With rev-vdW-DF2, we obtain for CCCHCHCC* dissociation into CCHCHCC* and C* on Mo(111) (remark: not checked against measurements) an energy change of the surface reaction, each species adsorbed on its own of 0.62 eV. Calculations on the etch step (*Ge)SiF3 + *Ge-F → *Ge + *Ge + SiF4(g) (SiF4 leaving, with a neighbour's F; once the site has reacted with 2 F2; Ge in place of three of the site's Si neighbours) on Si(100)(2×1)-F, one F atop each dimer atom (1.18 nm² surface cell) with HSE06-D3(BJ)//r2SCAN+rVV10 (remark: r2SCAN+rVV10 missed its lab check on desorption) yield an energy change of reaction through to fully separated products of -0.20 eV and a desorption energy of the volatile product of 0.38 eV. With optB88-vdW//r2SCAN+rVV10, we obtain for the reaction [CH3O]* + Ru(PhEt)(Et-chd) → [CH3O]Ru(PhEt)* + Et-chd (Ru(PhEt)(Et-chd) = (1-ethyl-1,4-cyclohexadiene)(ethylbenzene)ruthenium) at a full inhibitor layer of trimethoxy(propyl)silane (bound by Si(nPr)(OMe)3 → SiC5H13O2* + CH3O*; 1.7 per nm²) on bare TiN(100) (1.78 nm² cell) (remark: not checked against measurements; a spectator ligand has slipped on or left its metal; the separated products may be too high) a ΔE, separated reactants → separated products of 0.66 eV. With RPBE//rev-vdW-DF2, we obtain for the surface reaction AlI₂(ads) + NiCl₂(ads) → AlClI₂(ads) + NiCl(ads) on Al/Ni-terminated NiAl(110) (remark: this method puts whole depositions too far uphill; a pose with a barely broken bond is lower) an energy change of the surface reaction, each species adsorbed on its own of -0.03 eV. Calculations on the reaction SnH4(g) → SnH3* + H* (dissociative adsorption) at neighbouring atoms of two dimers in one row (bare Ge and bare Ge) on clean Si(001) 2×1 (2.36 nm² surface cell) with RPBE//r2SCAN+rVV10 (remark: not checked against measurements; a state with two lone dangling bonds may have a lower, spin-polarized form) yield an E(product) − E(separated reactants) of -0.96 eV. Calculations on the etch step *Zn + *OH + HF(g) → *Zn-F + H2O(g) (HF turning OH into H2O) on hydroxylated wurtzite ZnO(0001), with 5.6 bridging OH per nm² (1.08 nm² surface cell) with rev-vdW-DF2//r2SCAN+rVV10 (remark: not checked against measurements; the polar slab has an unscreened field; the product is barely a minimum) yield an energy of the adsorbed product state with respect to the separated reactants of -1.10 eV and a desorption energy of the volatile product of 0.73 eV. Calculations on the reaction Ru(cymene)* → Ru* + cymene* on Ru(10-11) (cymene: p-cymene) with optB88-vdW//rev-vdW-DF2 (remark: this method puts whole depositions too far uphill) yield an energy change of the surface reaction, each species adsorbed on its own of -0.16 eV. With RPBE//rev-vdW-DF2, we obtain for the transfer of N(CH₃)₂ from adsorbed Ta(N(CH₃)₂)(NH) onto the N-terminated ε-TaN(101̄1) surface to leave adsorbed Ta(NH) (remark: this method puts whole depositions too far uphill) an energy change of the surface reaction, each species adsorbed on its own of 0.05 eV. With r2SCAN+rVV10//rev-vdW-DF2, we obtain for the reaction Al(N(CH3)2)(hfac)* → Al(N(CH3)2)* + hfac* on Al-terminated θ-CuAl2(001) (hfac: hexafluoroacetylacetonate) (remark: this method puts whole depositions too far uphill; the surface itself rearranges) an energy change of the surface reaction, each species adsorbed on its own of 0.50 eV. With r2SCAN+rVV10//rev-vdW-DF2, we obtain for the reaction AlH2F* → AlH2* + F* on Al-terminated γ-TiAl(110) (remark: this method puts whole depositions too far uphill; a bond is so stretched that an adsorbate may be little more than its pieces; the slab's lower magnetic state isn't used) an energy change of the surface reaction, each species adsorbed on its own of 0.53 eV. With RPBE//rev-vdW-DF2, we obtain for the reaction HCl* → Cl* + H* on Rh(111) precovered with 7.0 Cl per nm² (1.01 nm² cell) (remark: not checked against measurements) an energy change of the surface reaction, each species adsorbed on its own of 0.24 eV. With r2SCAN+rVV10, we obtain for the reaction Mo(cht)(CO)3 → Mo(cht)(CO)2* + CO* (Mo(cht)(CO)3 = tricarbonyl(cycloheptatriene)molybdenum) at a full inhibitor layer of bis(dimethylamino)dimethylsilane (bound by SiMe2(NMe2)2 → SiC4H12N* + C2H6N*; 1.3 per nm²) on clean W(110) surface (1.48 nm² supercell) (remark: not checked against measurements; a spectator ligand has slipped on or left its metal; the inhibitors move aside, over an unknown barrier) an E(adsorbed products) − E(separated reactants) of -2.88 eV. Calculations on the etch step (*O)3Ti(OH) + HF(g) → (*O)3TiF + H2O(g) (HF replacing OH; Ti in place of the reacting Si atom) on α-cristobalite SiO₂(101) slab terminated by 4.9 single Si–OH groups per nm² of surface (1.63 nm² surface cell) with HSE06-D3(BJ)//r2SCAN+rVV10 with a ωB97M-V cluster correction (remark: not checked against measurements) yield an E(separated products) − E(separated reactants) of -0.41 eV, an energy change on forming the adsorbed products from the separated reactants of -1.09 eV and a desorption energy E_des of the volatile product of 0.68 eV. Calculations on CH₃N(CH₂)NH₂* dissociation to CH₂N(CH₂)NH₂* + H* at the (111) surface of iridium with rev-vdW-DF2 (remark: not checked against measurements) yield an energy change of the surface reaction, each species adsorbed on its own of -0.21 eV. With RPBE//rev-vdW-DF2, we obtain for the reaction cyclo[CH2CH2CH2CH2CHCH]* → cyclo[CH2CH2CH2CHCHCH]* + H* on Si-terminated C54-TiSi2(111) (remark: not checked against measurements) an energy change of the surface reaction, each species adsorbed on its own of 0.47 eV. Calculations on the reaction NH2* + PhSH → SPh* + NH3 (PhSH = benzenethiol) on NH₂/NH-terminated amorphous Si₃N₄ (4.3 NH₂/nm², 4.3 NH/nm²) (1.16 nm² supercell) with rev-vdW-DF2//r2SCAN+rVV10 (remark: not checked against measurements; its edge-sharing tetrahedra may be unusually reactive; one patch of a glass that a learned potential made; the slab has a lower form) yield an E(adsorbed products) − E(separated reactants) of -0.33 eV, a ΔE, separated reactants → separated products of -0.18 eV and an E_des of the gaseous product of 0.14 eV.